DFT results

| compound | space group | method | result | experiment |
|---|---|---|---|---|
| TaSbO₄ | Pnna | r2SCAN shifted to the HSE06 gap | long-wavelength refractive index 2.23; ε∞ 4.99; n(589 nm) 2.31; long-wavelength refractive-index anisotropy 0.094; birefringence (λ = 589 nm) 0.108; constringence 22 | TaSbO4 (stibiotantalite, Pna21): refractive index = 2.374 (at 589 nm, least principal value, natural mineral), size of the birefringence = 0.08 (single crystal, at 589 nm) |
| Rb₃Ge₂Cl₇ | I4/mmm | r2SCAN+rVV10 | m*_DOS (electrons) 0.96 mₑ; effective density of states for electrons at T = 300 K 2.4e+19 cm^-3; energy offset of the second conduction band from the first 0.00 eV; effective mass of holes 0.17 mₑ; hole DOS mass mdh 0.50 mₑ; effective density of states in the valence band at 300 K 9e+18 cm^-3 | - |